Computed values

At the DFT-r2SCAN level, the head-to-tail 90° (101) wall in oIII-phase (Pca21) ZrO<sub>2</sub> (a twin that exchanges a and c, by the operation (c,-b,a)) (remark: not checked against measurements) shows a domain wall energy density of 558.2 mJ/m², a domain-wall migration barrier for a one-step shift of the whole wall, with O staying in its cation tetrahedron of 37.9 mJ/m² and a polarisation change across the wall, with oxygen remaining in its cation tetrahedron of 71.6 μC/cm2.